compound  symmetry  theory  formation energy [eV/atom]
Pd4PtBi  C2/m  r²SCAN  -0.17
CdH<sub>3</sub>SI<sub>3</sub>  Pm, No. 6  r2SCAN+rVV10  -0.32